When a 3-atom W cluster on α-cristobalite SiO2(101) with 4.9 single silanols per nm² (lowest form found, unreacted with the surface) is calculated with rev-vdW-DF2 (remark: the same calculation in r2SCAN+rVV10 missed its lab check; may include a change of the surface itself; rests on an intact structure that is metastable against reacting with the surface), the ΔE for detaching one adatom to infinite separation on the surface is 5.33 eV.

When a 6-atom Au cluster on bare MgO(100) (lowest form found, unreacted with the surface) is calculated with DFT (PBEsol) (remark: the same calculation in r2SCAN+rVV10 missed its lab check; a larger cell may hold a lower, longer shape; the program warned about an electronic state), the ΔE for detaching one adatom to infinite separation on the surface is 2.42 eV.

When the GaN(10-10)-supported W_3 cluster (bare support) (lowest-energy isomer identified, without surface reaction) is calculated with rev-vdW-DF2 (remark: the same calculation in r2SCAN+rVV10 missed its lab check; rests on an intact structure that is metastable against reacting with the surface), the ΔE for detaching one adatom to infinite separation on the surface is 1.30 eV.

We ran rev-vdW-DF2 on a supported Mo_3 cluster on a single layer of WSe2 (lowest-energy isomer identified, without surface reaction) (remark: the same calculation in r2SCAN+rVV10 missed its lab check; rests on an intact structure that is metastable against reacting with the surface; a cluster changed between flat and heaped in this method; the flat form isn't level) and found that its ΔE for detaching one adatom to infinite separation on the surface is 3.02 eV.

We ran DFT (PBEsol) on a 4-atom Rh cluster on monolayer MoSe2 (lowest form found, unreacted with the surface) (remark: the same calculation in r2SCAN+rVV10 missed its lab check; rests on an intact structure that is metastable against reacting with the surface) and found that its ΔE for detaching one adatom to infinite separation on the surface is 1.38 eV and its E_2 + E_2 − EN (adsorbed clusters, N the total number of atoms) is 1.68 eV.

When a 4-atom Ag cluster on bare Ge(100), with buckled dimers (p(2×2)) (lowest form found, unreacted with the surface) is calculated with rev-vdW-DF2 (remark: the same calculation in r2SCAN+rVV10 missed its lab check; may include a change of the surface itself; an atom lies within the surface), the ΔE for detaching one adatom to infinite separation on the surface is 0.55 eV.

We ran r²SCAN+rVV10 on the RuO2(110)-supported Ru_6 cluster (bare support) (lowest-energy isomer identified, without surface reaction) (remark: this method missed its lab check; the program warned about an electronic state; the slab's magnetism may be an artefact) and found that its ΔE for detaching one adatom to infinite separation on the surface is 2.09 eV.

We ran r²SCAN+rVV10 on the InP(110)-supported Cu_4 cluster (bare support) (lowest-energy isomer identified, without surface reaction) (remark: this method missed its lab check; an atom lies within the surface; may include a change of the surface itself; includes the cost of raising sunken adatoms to the surface; rests on an intact structure that is metastable against reacting with the surface) and found that its ΔE for detaching one adatom to infinite separation on the surface is 0.91 eV.

We ran RPBE on a 6-atom Cu cluster on bare Ti-terminated TiN(111) (lowest-energy isomer identified, without surface reaction) (remark: the same calculation in r2SCAN+rVV10 missed its lab check; a larger cell may hold a lower, longer shape; the program warned about an electronic state; the slab's magnetism may be an artefact) and found that its ΔE for detaching one adatom to infinite separation on the surface is 0.24 eV.

When a 5-atom Rh cluster on θ-TaN(0001), with a full layer of NH in the places of the next N (lowest form found, unreacted with the surface) is calculated with RPBE (remark: the same calculation in r2SCAN+rVV10 missed its lab check; rests on an intact structure that is metastable against reacting with the surface; an idealized termination), the ΔE for detaching one adatom to infinite separation on the surface is 2.46 eV and the E_3 + E_2 − EN (adsorbed clusters, N the total number of atoms) is 4.00 eV.

We ran RPBE on Co ad-cluster of 5 atoms on Al(111) (lowest-energy isomer identified, without surface reaction) (remark: the same calculation in r2SCAN+rVV10 missed its lab check; a larger cell may hold a lower, longer shape; rests on an intact structure that is metastable against reacting with the surface) and found that its ΔE for detaching one adatom to infinite separation on the surface is 0.74 eV.

We ran rev-vdW-DF2 on a 3-atom Rh nanocluster on the CH3-capped Si(111) surface, one CH3 per top Si atom (lowest-energy isomer identified, without surface reaction) (remark: the same calculation in r2SCAN+rVV10 missed its lab check; may include a change of the surface itself; an atom lies within the surface; includes the cost of raising sunken adatoms to the surface; rests on an intact structure that is metastable against reacting with the surface) and found that its ΔE for detaching one adatom to infinite separation on the surface is -1.41 eV.

When Ru ad-cluster of 6 atoms on Ti(0001) (lowest-energy isomer identified, without surface reaction) is calculated with DFT (PBEsol) (remark: the same calculation in r2SCAN+rVV10 missed its lab check; includes a change of the slab's own moment; a larger cell may hold a lower, longer shape; the program warned about an electronic state; the slab's magnetism may be an artefact), the ΔE for detaching one adatom to infinite separation on the surface is -0.02 eV.

We ran DFT (PBEsol) on Ru ad-cluster of 6 atoms on Cu(100) (lowest-energy isomer identified, without surface reaction) (remark: the same calculation in r2SCAN+rVV10 missed its lab check; the program warned about an electronic state) and found that its ΔE for detaching one adatom to infinite separation on the surface is 2.62 eV.

We ran DFT (PBEsol) on a supported Fe_4 cluster on a single layer of MoS2 (lowest-energy isomer identified, without surface reaction) (remark: the same calculation in r2SCAN+rVV10 missed its lab check; rests on an intact structure that is metastable against reacting with the surface) and found that its ΔE for detaching one adatom to infinite separation on the surface is 1.64 eV and its E_2 + E_2 − EN (adsorbed clusters, N the total number of atoms) is 1.72 eV.

When the ZrN(100)-supported Al_6 cluster (bare support) (lowest-energy isomer identified, without surface reaction) is calculated with RPBE (remark: the same calculation in r2SCAN+rVV10 missed its lab check; the program warned about an electronic state), the ΔE for detaching one adatom to infinite separation on the surface is 0.35 eV.